DFT results

When BiHgSb [I4mm, tetragonal] is calculated with r2SCAN+rVV10, the g(EF) is 0.36 per eV per atom.

When C3O9Tm2 [I213, cubic] is calculated with r²SCAN, the formation energy per atom is -2.45 eV atom⁻¹.

When CoNSiY [P4/nmm, tetragonal] is calculated with r²SCAN, the G is 84.8 GPa, the modulus of elasticity is 219 GPa, the Poisson's ratio (μ) is 0.29, the mass per unit volume is 5.85 g cm⁻³, the bulk modulus under hydrostatic loading is 170 GPa and the universal elastic anisotropy index is 0.19.

When BaCuCr2O8 [P-1] is calculated with r2SCAN+U, the net spin moment is 0.08 μ_B/atom.

We ran r2SCAN+rVV10 on C14H14N2O4S [P-1, triclinic] and found that its nitrogen 2p occupation number per atom is 2.8, its VBM-referenced center of mass of the occupied N 2p partial DOS is -6.64 eV, its sulfur 3p occupation number per atom is 1.5 and its VBM-referenced center of mass of the occupied S 3p partial DOS is -7.51 eV.

When BiHfNi [Pmma, orthorhombic] is calculated with r2SCAN+rVV10, the formation energy per atom is -0.40 eV atom⁻¹.

When Cs2PaS6Y2 [C2/m, monoclinic] is calculated with r2SCAN+rVV10, the site-resolved magnetic moment (Pa) is 0.91 Bohr magnetons.

We ran r²SCAN on CuFePt6 [Fm-3m, cubic] and found that its 11 component of the elastic stiffness tensor in Voigt notation is 327 GPa, its 12 component of the elastic stiffness tensor in Voigt notation is 206 GPa and its 44 component of the elastic stiffness tensor in Voigt notation is 107 GPa.

When HfV2 [I4122, tetragonal] is calculated with r²SCAN, the average QTAIM charge of Hf is 0.93 e and the average QTAIM charge of V is -0.47 e.

We ran r²SCAN on SrAcGa3 [Cmcm] and found that its formation energy per atom is -0.65 eV atom⁻¹.

We ran r²SCAN on As4Co6Mg [P-6m2, hexagonal] and found that its (ρλ)_max (worst transport axis) is 138 ×10⁻¹⁶ Ω m².

When Au4InZn [Imma, orthorhombic] is calculated with r²SCAN, the closest Au–Zn contact distance is 2.65 Å and the closest Au–In contact distance is 2.89 Å.

We ran r2SCAN+U on ZnMo2O4 [P-1] and found that its mean Bader atomic volume of zinc is 16.5 Å³, its mean Bader atomic volume of molybdenum is 11.8 Å³ and its mean Bader atomic volume of oxygen is 12.3 Å³.

We ran r2SCAN+rVV10 on C18H14N4O2S [P-1, triclinic] and found that its formation energy per atom is 0.01 eV atom⁻¹.

We ran r²SCAN on CaCuGe3 [P2/m, monoclinic] and found that its abs. cross section per particle volume (small sphere in water, 400–700 nm) is 14 μm²/μm³ and its abs. cross section per particle volume (small sphere in water, 700–1350 nm) is 5.2 μm²/μm³.

We ran r²SCAN on Cu3Ga7 [Im-3m, cubic] and found that its bulk modulus is 87 GPa.

We ran r2SCAN+rVV10 on C18H8B2N4O4 [P-1, triclinic] and found that its formation energy relative to the convex hull is 457 meV per atom, its cohesive energy per atom is 5.67 eV atom⁻¹ and its mass per unit volume is 1.55 g cm⁻³.

We ran HSE on InTe6Y3 [Cmc21, orthorhombic] and found that its theoretical smallest valence-to-conduction band separation at the same k-point is 1.58 eV, its theoretical Eg^SOC is 1.23 eV and its theoretical minimum direct band gap with spin-orbit coupling is 1.42 eV.

We ran r2SCAN+rVV10 on Cs2MnPo2 [Ibam, orthorhombic] and found that its theoretical smallest valence-to-conduction band separation at the same k-point is 2.13 eV and its theoretical Eg^SOC is 1.52 eV.

We ran r²SCAN on BiIrMg2 [P4/mmm, tetragonal] and found that its G is 15.2 GPa, its modulus of elasticity is 42.4 GPa, its Poisson's ratio (μ) is 0.39, its mass per unit volume is 9.08 g cm⁻³, its bulk modulus under hydrostatic loading is 56.8 GPa and its universal elastic anisotropy index is 18.

When CuHfMgRh [F-43m, cubic] is calculated with r²SCAN, the bare plasma frequency ωpl is 5.57 eV, the r.m.s. Fermi speed is 5.55 ×10⁵ m/s and the electrical resistivity times electron MFP is 9.06 ×10⁻¹⁶ Ω m².

When Be2K2O11Si3Zn2 [Imma, orthorhombic] is calculated with r²SCAN, the average QTAIM charge of K is 0.87 e, the average QTAIM charge of Zn is 1.36 e, the average QTAIM charge of Be is 1.77 e, the average QTAIM charge of Si is 3.32 e and the average QTAIM charge of O is -1.63 e.

When CuNaSe [P4/nmm, tetragonal] is calculated with HSE, the theoretical smallest valence-to-conduction band separation at the same k-point is 1.22 eV and the theoretical Eg^SOC is 1.17 eV.

We ran r²SCAN on CuLa2Mg4Pd [Amm2, orthorhombic] and found that its closest Mg–Cu contact distance is 2.78 Å, its closest Mg–Pd contact distance is 2.83 Å, its closest La–Pd contact distance is 2.90 Å and its closest La–Cu contact distance is 2.97 Å.

We ran r²SCAN on Ge2MgPt2Y [P-3m1, trigonal] and found that its mean Bader atomic volume of yttrium is 15.3 Å³, its mean Bader atomic volume of magnesium is 5.4 Å³, its mean Bader atomic volume of platinum is 26.1 Å³ and its mean Bader atomic volume of germanium is 18.2 Å³.

We ran r²SCAN on Ga2Ge2La [I4/mmm, tetragonal] and found that its abs. cross section per particle volume (small sphere in water, 400–700 nm) is 10 μm²/μm³ and its abs. cross section per particle volume (small sphere in water, 700–1350 nm) is 3.0 μm²/μm³.

We ran r²SCAN on AlGa2Y2 [C2/m, monoclinic] and found that its formation energy per atom is -0.70 eV atom⁻¹.

When the 119Sn Mössbauer spectrum of C5H4NO3PSn [P21/c] is calculated with r2SCAN+rVV10, the isomeric shift of Sn referred to CaSnO3 or SnO2 is 3.05 mm/s, the tin quadrupole splitting Δ is 1.97 mm/s, the electric field gradient Vzz at Sn is -23.8 ×10²¹ V/m² and the EFG asymmetry (Sn) is 0.08.

When InScZr [P63/mmc, hexagonal] is calculated with r²SCAN, the bulk modulus is 84 GPa.

When In2NbTi3 [P4/mmm, tetragonal] is calculated with r²SCAN, the g(EF) is 0.55 per eV per atom.

We ran r2SCAN+U on CrFe3O24P6V2 [P1, triclinic] and found that its saturation magnetic polarisation Js is 0.055 T.

When AlCoNiZn [F-43m, cubic] is calculated with r²SCAN, the abs. cross section per particle volume (small sphere in water, 400–700 nm) is 22 μm²/μm³ and the abs. cross section per particle volume (small sphere in water, 700–1350 nm) is 5.4 μm²/μm³.